DFT results

ZnO(0001) (wurtzite, hydroxylated, bridging OH 5.6/nm²), reaction aniline → NHPh* + H* (by N-H scission), 1.08 nm² supercell, gas pressure 10 Pa by transition-state theory on rev-vdW-DF2//r²SCAN+rVV10 (remark: this method missed its lab check on sticking probabilities; includes a rearrangement of the surface; the polar slab has an unscreened field) -> log10 of the rate constant from the adsorbed state in s⁻¹ at 250 °C 11.0
reaction AlH3(N(CH3)3)* → AlH2(N(CH3)3)* + H* on Al-terminated RuAl(100) precovered with 22.3 Ru per nm², 1.07 nm² surface supercell by optB88-vdW//rev-vdW-DF2 (remark: the same calculation in rev-vdW-DF2 missed its lab check on clean surfaces' barriers; a bond is so stretched that an adsorbate may be little more than its pieces; the program warned about an electronic state; a pose with a barely broken bond is lower; an adsorbed state may be short-lived; it may split as it lands; the layer is metastable) -> activation energy from the adsorbed reactant 0.11 eV
gas-phase electron-impact dissociative ionization e + (CF3)2CHOH → (CF3)2COH⁺ + H + 2e, parent molecule: hexafluoroisopropanol by CCSD(T)//ωB97X-D3(BJ) -> thermochemical threshold at 0 K 12.84 eV
superlattice intrinsic stacking fault on (1 1 1) with displacement vector 1/3[-1 -1 2] in L12 Al3Lu by RPBE (remark: not checked against measurements) -> stacking fault energy 0.103 J/m²
oxygen vacancy in amorphous In–Zn–O (In:Zn = 1:5), averaged over samples, EF at the CBM, relative to ½O2 by hybrid DFT (HSE06) (remark: a learned potential made the glass; not checked against measurements) -> lowest defect formation energy over all sites, charge state +2 1.81 eV, lowest defect formation energy over all sites, charge state 0 2.48 eV
gas-phase dissociative ionization e⁻ + InCl2(StBu) → InCl(StBu)⁺ + Cl + 2 e⁻ by ωB97M-V//ωB97X-D3(BJ) (remark: not checked against measurements) -> thermochemical threshold at 0 K 10.88 eV
pristine amorphous Al2O3 surface, reaction Al* + 3 HCl(g) + PMe3(g) → Al vacancy holding 3 H + AlCl3(PMe3)(g) at a top Al atom (originally bonded to 3 O), surface unit cell of 1.11 nm² by HSE06-D3(BJ)//r²SCAN+rVV10 (remark: not checked against measurements; one patch of a glass that a learned potential made) -> ΔE_overall per atom removed -3.75 eV
gas-phase reaction ZnF2 + H2S → ZnF(SH) + HF by transition-state theory on r²SCAN-D4//PBE0-D3(BJ) (remark: not checked against measurements; the reactants first form a complex; the barrier from the reactants' complex may be much higher) -> decadic logarithm of the rate per molecule (s⁻¹) at T = 200 °C with 100 Pa of the co-reactant 6.6, decadic logarithm of the rate per molecule (s⁻¹) at T = 300 °C with 100 Pa of the co-reactant 6.1, decadic logarithm of the rate per molecule (s⁻¹) at T = 400 °C with 100 Pa of the co-reactant 5.8
4H-SiC (P63mc) doped with bismuth to 3.0×10²¹ cm⁻³ (6.25% of the carbon sites), charge-neutral periodic doping, hexagonal site bonded to 4 silicon atoms, cell fixed to the undoped r2SCAN lattice, dopant site symmetry 3m, no spin-orbit interaction by DFT (r2SCAN) (remark: not checked against measurements; another form is close in energy, and other methods may prefer it; one dopant per cell can't show mixed charge states) -> free carriers per dopant in the host bands 0.00
4H-SiC in P63mc, vacancy of C next to a vacancy of Si, 4H polytype, charge +1, spin 3/2, on the hexagonal site of C and the hexagonal site of Si, about C3v symmetry, nucleus: Si with 4 C at 1.88 to 1.89 Å, 4.61 Å from the atom with the most spin, mean of 3 alike by r²SCAN on HSE06 geometries (remark: a state with opposed spins is lower; not HSE06's ground state) -> Voronoi atomic spin population ρ 0.007 electrons
an O vacancy near the interface of amorphous SiO2 on amorphous InGaZnO4, 6.3 Å into the amorphous InGaZnO4 from interface 2, at a site bonded to 2 In + 2 Zn, Fermi level at the VBM of amorphous InGaZnO4, against O2 molecules by DFT (r2SCAN) (remark: one site in one model; not converged with the cell's size; an unsure charge correction; a lower structure may be missing; not checked against measurements) -> formation energy of the defect with charge q = +2 -0.39 eV
the gas-phase ion-pair formation e⁻ + InMe(NiPr2) → In(NiPr2)⁺ + CH3⁻ + e⁻ by ωB97M-V//ωB97X-D3(BJ) (remark: not checked against measurements) -> thermochemical threshold at 0 K 7.38 eV
one K atom on free-standing monolayer 1H-WS2 with a vacancy of one W and three of its S neighbours (cut from the upper face) by RPBE on r²SCAN+rVV10 geometries (remark: the same calculation in r2SCAN+rVV10 missed its lab check) -> −ΔE_ads at the most stable site, relative to the free atom 2.26 eV, transition-state energy relative to the isolated atom, for passage through the sheet 1.23 eV, energy relative to an adatom on the pristine sheet at its deepest site -1.51 eV, transition-state energy for passing through the sheet, relative to an adatom on the pristine sheet 1.98 eV
GaAs in F-43m, ordered alloy with Sb on 1 of 4 As sites, neutral Ga4As3Sb cell of symmetry P-43m, in shear on (111) along [11-2], other stresses relaxed by DFT (r2SCAN) -> Cauchy shear stress at 21% shear strain 4.94 GPa, Cauchy shear stress at 24.5% shear strain 5.23 GPa, Cauchy shear stress at 28% shear strain 5.44 GPa, Cauchy shear stress at 31.5% shear strain 5.41 GPa, Cauchy shear stress at 35% shear strain 5.35 GPa, Cauchy shear stress at 38.5% shear strain 5.37 GPa
MoO2Cl2 on clean TiN(100), 0.86 intact molecules per nm² by r²SCAN+rVV10 -> surface distortion energy 1.86 eV, adsorbate strain energy (distortion/interaction analysis) 5.36 eV, interaction energy (E_int) of the distorted fragments, adsorbate and surface -12.09 eV, non-local van der Waals contribution to the adsorption energy -0.60 eV, change in zero-point energy upon adsorption 0.02 eV, highest normal-mode wavenumber of the adsorbate in the harmonic approximation 729 1/cm
Si(100)-(2×1), with one F on each dimer atom, etch step (*Ge)(*Si)(*SiF)SiF + F2(g) → (*Ge)(*Si)SiF2 + *SiF2 (F2 breaking the Si-Si dimer bond; Ge in place of one of the site's Si neighbours), 1.18 nm² cell by r²SCAN+rVV10 -> ZPVE correction to ΔE_rxn (product relative to separated reactants) 0.09 eV
clean c-TaN(100) substrate, distorted, after W(CO)6 adsorption, 0.65 intact molecules per nm² by r²SCAN+rVV10 (remark: a lower magnetic state wasn't used; the thin slab distorts; the surface is metastable, as it has a lower form) -> surface distortion energy 3.13 eV, adsorbate strain energy (distortion/interaction analysis) 4.02 eV, interaction energy (E_int) of the distorted fragments, adsorbate and surface -10.62 eV, non-local van der Waals contribution to the adsorption energy -0.98 eV
decomposition of adsorbed RhF to Rh and F adatoms on Rh(111) precovered with 23.8 × 10¹⁴ B atoms/cm², 1.01 nm² surface supercell by RPBE//rev-vdW-DF2 (remark: this method puts whole depositions too far uphill; the surface itself rearranges; a bond is so stretched that an adsorbate may be little more than its pieces; the layer rearranges into a lower form than its reference; an adsorbed state may be short-lived; the layer has a lower arrangement that the search missed) -> reaction energy with each species adsorbed separately -1.66 eV
low-density amorphous structure of InGaZnO4 at 5.24 grams per cubic centimetre, Zn atom (bonded to 3 O; 3.12 Å from the defect) at an O vacancy (charge +2; the missing O was bonded to 1 In, 1 Ga and 1 Zn; nearest metals In at 1.8 Å, Zn at 2.1 Å, Ga at 2.5 Å, Zn at 2.8 Å and Zn at 3.1 Å) by LAK on r²SCAN geometries (remark: such values missed their lab check; a learned potential made the glass; includes a lasting rearrangement of the glass) -> ⁶⁷Zn NMR quadrupolar coupling parameter C_Q 42.1 MHz
bare W(110) surface, reaction [C4H10O3P]H* + HfI4 → [C4H10O3P]HfI3* + HI at a full inhibitor layer of butylphosphonic acid (bound by BuPO3H2 → PC4H10O3* + ½ H2; 5.4 per nm²), 1.48 nm² surface unit cell by r²SCAN+rVV10 (remark: not checked against measurements; from a constrained structure, not a true saddle) -> apparent barrier (transition state vs. separated reactants) 3.77 eV, activation barrier relative to the adsorbed state 4.38 eV
surface step CH3N(ads) → CH2N(ads) + H(ads) on CsCl-structured RuSi(110) with mixed Ru/Si termination by harmonic transition-state theory on optB88-vdW//rev-vdW-DF2 (remark: the same calculation in rev-vdW-DF2 missed its lab check on barriers) -> log10(k1/s⁻¹), forward step, T = 200 °C 3.7, log10(k1/s⁻¹), forward step, T = 300 °C 5.3, log10(k1/s⁻¹), forward step, T = 400 °C 6.4, common logarithm of the rate constant of the back reaction in s⁻¹ per site, at 300 °C and unit coverages 6.9
amorphous ternary oxide containing indium and zinc in a mole ratio of 5 to 1, In atom (bonded to 6 O at 2.03 to 2.46 Å), quenched structure 2, no defects by LAK on r²SCAN geometries (remark: such values missed their lab check, which had only other elements; a learned potential made the glass) -> QCC C_Q for In-115 -343 MHz
rutile-phase TiO2 containing 4 Al in place of Ti and 2 vacant O sites per 8 formula units, minimum-energy configuration among those examined, symmetry P1, at zero applied stress by DFT (PBEsol) (remark: not checked against measurements; the rutile cell is probably only metastable) -> softest optical mode frequency at Γ (22 atoms per cell, LO-TO splitting not included) 112 1/cm, max. optical phonon freq. at Γ (22-atom cell, no NAC) 846 1/cm
gaseous Si(SH)2, name: bis(sulfanyl)silicon by ωB97M-V//ωB97X-D3(BJ) -> Si(3p) character of the attached electron's orbital at the anion's equilibrium geometry 81 %, S(3p) character of the attached electron's orbital at the anion's equilibrium geometry 11 %, rms radius of the anion orbital holding the extra electron after geometry relaxation 2.0 Å
gas-phase dissociative ionization e⁻ + C5F10O → i-C3F7⁺ + CF3CO + 2 e⁻, parent molecule: perfluoro(3-methyl-2-butanone) by B2GP-PLYP-D3(BJ)//ωB97X-D3(BJ) (remark: this method's mean absolute error is over its lab check's limit) -> thermochemical threshold at 0 K 13.23 eV
alpha-quartz SiO2 in P3221, #154, complex of a F-for-O substitution and a Ge-for-Si substitution, charge 0, spin 1/2, about C1 symmetry, nucleus: O with 2 Si at 1.61 to 1.62 Å, 2.8 Å from the atom with the most spin by r²SCAN on HSE06 geometries -> ¹⁷O CQ -5.22 MHz, Voronoi atomic spin population ρ 0.079 electrons
bare Ru(0001) surface, reaction Hf(OtBu)4 → C16H35HfO4* + H* (by C-H scission; Hf(OtBu)4 = tetrakis(tert-butoxo)hafnium) at a full inhibitor layer of acetylacetone (enol) (bound by Hacac → C5H7O2* + ½ H2; 2.5 per nm²), 1.57 nm² supercell, gas pressure 10 Pa by transition-state theory on r²SCAN+rVV10 (remark: not checked against measurements; assumes that the H is carried off; the inhibitors move aside, over an unknown barrier; with estimated vibrations) -> log10 of net reaction events per site per second at 150 °C, disregarding competing reactions -13.3, log10 of net reaction events per site per second at 250 °C, disregarding competing reactions -11.8, log10 of net reaction events per site per second at 350 °C, disregarding competing reactions -10.8
amorphous HfO2 surface with an OH density of 6.7 nm⁻², (3-aminopropyl)triethoxysilane adsorbed, 1.19 nm² surface unit cell by r²SCAN+rVV10 (remark: one patch of a glass that a learned potential made) -> minimum N(molecule)–Hf(surface) distance 2.43 Å, minimum O(molecule)–H(surface) distance 1.85 Å, total Bader charge of the adsorbed molecule 0.07 e
ZnO (P63mc) with H on 6.25% of the O sites (2.6×10²¹ cm⁻³), periodic array of neutral dopants, at the undoped r2SCAN lattice, site symmetry 3m, no spin-orbit coupling by HSE06 on r²SCAN geometries (remark: not checked against measurements; another form is close in energy, and other methods may prefer it; the Fermi level is uncertain) -> Fermi energy measured from the bottom of the conduction band 1.170 eV
the gas-phase silylation ReF6 + SiH4 → Re(SiH3)F5 + HF by PBE0-D3(BJ)//ωB97X-D3(BJ) (remark: not checked against measurements; strong spin-orbit coupling is left out) -> enthalpy of reaction at 298 K 48.4 kJ/mol
bare Mo(110) surface, reaction Ti(NMe2)4 → C8H23N4Ti* + H* (by C-H scission; Ti(NMe2)4 = tetrakis(dimethylamido)titanium), 1.12 nm² surface unit cell by rev-vdW-DF2//r²SCAN+rVV10 (remark: r2SCAN+rVV10 missed its lab check on barriers) -> activation barrier relative to the adsorbed state 0.40 eV, apparent barrier (transition state vs. separated reactants) -2.70 eV
OH-terminated m-ZrO2(-111) (4.5 bridging OH nm⁻²), surface Zr atom (bonded to 7 O; 2.0 Å below the surface's top heavy atom; one of 6 alike) by r²SCAN on r²SCAN+rVV10 geometries -> ground-state Bader charge of Zr 2.65 e, Bader atomic charge q(Zr) in the core-hole final state, hole charge counted 2.71 e